Simulation summary

1. clean copper (111) versus OH-terminated amorphous SiO<sub>2</sub> (4.1 OH/nm²), initial uptake of (cyclopentadienyl)tris(dimethylamido)hafnium after the inhibitor 1,3-dimethylimidazol-2-ylidene (100 Pa; a layer with a one-molecule gap in each cell wherever it stays, which leaves SiO2 with none), precursor gas at 10 Pa: transition-state theory on rev-vdW-DF2//r2SCAN+rVV10 (no better than guessing on published processes) (remark: this method missed its lab check on sticking probabilities; first steps on ideal surfaces, not a film's selectivity; one patch of a glass that a learned potential made; the slab has a lower form; this approach missed its lab check on selectivity; uptake on Cu(111) is rough; uptake on SiO2 may be too high) log10 of the ratio of the uptake rate on Cu(111) to that on SiO<sub>2</sub> at 150 °C -17.7, log10 of the ratio of the uptake rate on Cu(111) to that on SiO<sub>2</sub> at 250 °C -15.6, log10 of the ratio of the uptake rate on Cu(111) to that on SiO<sub>2</sub> at 350 °C -14.1